Simulation summary

* rock-salt HfC: PBEsol electron-phonon resistivity at 300 K along the direction of highest conductivity 13.35 uOhm cm, ratio of the resistivity along the least conductive direction to that along the most conductive 1.00, electrical resistivity of a square nanowire 8 nm wide at 300 K 37.7 uOhm cm
* NaMgH3 (Pnma): r2SCAN volumetric mass density 1.52 g cm⁻³, energy above the convex hull of competing phases -16 meV/atom, cohesive energy per atom 2.26 eV per atom
* Cd2 Mg1 Sb2 (P-3m1, trigonal): HSE06 calculated band gap 0.00 eV
* Ga2 Mg1 S2 Te2 (R-3m, rhombohedral): r2SCAN+rVV10, averaged at 300 K mean hole effective mass mh* 0.72 m₀
* Pb2V2O7 (P-1): G₀W₀@r2SCAN (with r2SCAN's spin-orbit coupling added) calculated spin-orbit-corrected G0W0 minimum direct gap 3.52 eV, calculated G₀W₀+SOC gap difference Eg(direct) − Eg(fundamental) 0.20 eV
* TiP2S6 (Fdd2), temperature: 300: Boltzmann equation in PET-MAD, on a structure that the potential relaxed and DFT didn't average phonon thermal conductivity at 300 K from Boltzmann transport with an ML potential 2.53 W m⁻¹ K⁻¹, largest principal value of the lattice thermal conductivity tensor at 300 K (machine learning interatomic potential, phonon BTE) 3.38 W m⁻¹ K⁻¹, lowest directional lattice thermal conductivity at 300 K from the Boltzmann transport equation with a machine-learning interatomic potential 1.34 W m⁻¹ K⁻¹, κL anisotropy (max/min) at 300 K from the phonon BTE with an ML potential 2.52, isotropic average of κl at 300 K in the absence of isotopic disorder (MLFF-based Boltzmann transport calculation) 2.53 W m⁻¹ K⁻¹, average phonon linewidth as a percentage of frequency at 300 K from a BTE calculation with a machine learning potential (MLP) 1.5 %
* Ca1 H6 Li1 Os1 (I-4m2, tetragonal): r2SCAN calculated Eg (direct) 0.44 eV
* Y₃CH₂Cl₂ (P3m1, trigonal): PBE maximum on-site magnetic moment 0.05 μ_B, volume magnetization μ0M 0.03 T, abs(P(EF)) 59 %, FM stabilisation energy against the most favourable competing order 10 meV per magnetic atom